Computed values

Compound & System & Method & Remark & O–O bond distance [Å] & Largest harmonic vibrational wavenumber with only the defect atoms free to move [cm⁻¹] & Mean Bader atomic charge Q_B of the specified O atoms [e] \\
\hline
+2 charge state of the peroxide created when holes self-trap in an amorphous InGaZnO4 model cooled at 3 K/ps & charge +2, as a peroxide ion, with O bonded to Ga at 2.00 Å, Zn at 2.18 Å, and O bonded to In at 2.14 Å, In at 2.32 Å & r²SCAN & a learned potential made the glass & 1.503 & 818 & -0.70 \\